In2AlAsSb2 [F222], +2% uniaxial strain along [001]; MACE-MPA-0 (machine-learned potential); E_strain: 1.942 meV per atom; uniaxial normal stress (compression negative): 1.216 GPa
Co4N [Pm-3m], +2.25% biaxial strain in the (001) plane, other dimensions held; SevenNet-l3i5 (machine-learned potential); E_strain: 13.97 meV per atom; average in-plane stress (tensile positive): 9.325 GPa
trigonal In1 O3 Sn1 [P-31m], (0001) biaxial strain, ε = -2.4%; PBEsol+D3; E_strain: 9.936 meV per atom; average in-plane stress (tensile positive): -3.901 GPa
ordered BiOCl0.5Br0.5, atomically thin sheet, biaxial strain ε_∥ = +2%; r²SCAN; E_strain: 7.492 meV per atom; mean in-plane 2D stress (positive = tensile): 2.465 N/m
tetragonal As1 Cu1 O1 Pd1 [P4/nmm], (001) biaxial strain, ε = +1.5%; SevenNet-l3i5 (machine-learned potential); E_strain: 4.528 meV per atom; average in-plane stress (tensile positive): 2.769 GPa
tetragonal Cu2 O4 Y1 [I41/a], (001) biaxial strain, ε = +1.5%; SevenNet-0 (machine-learned potential); E_strain: 3.675 meV per atom; average in-plane stress (tensile positive): 3.429 GPa
monoclinic Ga2 Ru8 Ta1 Zr5 [P2/m], (100) biaxial strain, ε = +1.6%; SevenNet-l3i5 (machine-learned potential); E_strain: 4.887 meV per atom; average in-plane stress (tensile positive): 3.173 GPa
rhombohedral Mg1 O8 Pd4 [R-3m], under +3.6% shear between [11-20] and [1-100]; HSE06; E_strain: -83.87 meV per atom; τ: -2.660 GPa
chalcopyrite silver aluminum selenide, uniaxial strain ε = +0.8% along [110]; PET-OMat-S (machine-learned potential); E_strain: 0.226 meV per atom; uniaxial normal stress (compression negative): 0.382 GPa
tetragonal Ta1 Ti1 [P4/nmm], (100) biaxial strain, ε = +1.5%; SevenNet-l3i5 (machine-learned potential); E_strain: 1.714 meV per atom; average in-plane stress (tensile positive): 1.045 GPa
tetragonal Co1 Fe1 La6 Sn2 [I4mm], uniaxial strain ε = -2% along [100]; SevenNet-l3i5 (machine-learned potential) (remark: doubtful); E_strain: 1.347 meV per atom; uniaxial normal stress (compression negative): -0.715 GPa
tetragonal NbAs (niobium arsenide) [I41md], under +0.75% shear between [100] and [001]; HSE06; E_strain: 0.171 meV per atom; τ: 0.502 GPa